Simulation summary

| Crystal | Symmetry | System | Theory | Work function [eV] |
|---|---|---|---|---|
| Hf3Rh2NiGa3 | #189 | (10-10) slab, 6.1 Å thick film | SOGGA | 4.00 |
| Ba2IrO6 | #225 | (110) slab, 11.4 Å thick film | HSE06 | 5.45 |
| Sc3RuRh2Ga3 | P-62m | (10-10) surface, 12.6 Å film | BEEF-vdW | 4.06 |
| TaWAu | - | (100) film, about 8 Å thick, with Pt for the outermost Au | HISS | 4.21 |
| Sr2AgAl | #11 | (100) slab, 11.9 Å thick film | r2SCAN | 2.83 |
| LaIr2Al3 | #63 | (110) slab, 18.5 Å thick film | HSE12 | 3.21 |
| Sc3SiSe2 | C2/c | (010) surface, 17.2 Å film | r2SCAN | 3.76 |
| La5Ag3 | #123 | (110) slab, 8.0 Å thick film | HSEsol | 2.85 |